DFT results

Y₅Ni₂Te (Fmmm), Br_Te, site fraction 1/4 by vdW-DF-cx => density of states N(E) averaged over approximately EF ± 0.4 eV 0.999 states/eV per atom
Ta₂Se (P4/nmm), Ir_Ta (13-fold site), site fraction 1/16 by rVV10 => density of states N(E) averaged over approximately EF ± 0.4 eV 0.568 states/eV per atom
Nb₂Pt₂S₇Br (P3m1), dopant pair: middle by HISS (remark: doubtful: the average over energy may be far from the value at the Fermi level itself, and can even change the other way) => density of states N(E) averaged over approximately EF ± 0.4 eV 0.278 states/eV per atom
rutile VO₂ by PBEsol => density of states N(E) averaged over approximately EF ± 0.4 eV 0.546 states/eV per atom, degree of spin polarisation around EF 69.23 %, maximum atom-resolved spin moment 1.015 μ_B
ScZnIn (P31m) by r²SCAN => density of states N(E) averaged over approximately EF ± 0.4 eV 0.586 states/eV per atom
In₃Ga₃AsSb₅ (Cm) by r²SCAN+SOC => density of states N(E) averaged over approximately EF ± 0.4 eV 0.050 states/eV per atom
PdNi₅ (P3̄m1), Pt_Ni (site 3 of 3), 20% Pt-doped by PBEsol => density of states N(E) averaged over approximately EF ± 0.4 eV 1.496 states/eV per atom, degree of spin polarisation around EF -56.80 %, net spin magnetization integrated over the cell 3.195 μ_B, maximum atom-resolved spin moment 0.761 μ_B
Hf₅TiN₆ (P2/m), O_N (site 4 of 4), site fraction 1/12 by r²SCAN+SOC => density of states N(E) averaged over approximately EF ± 0.4 eV 0.328 states/eV per atom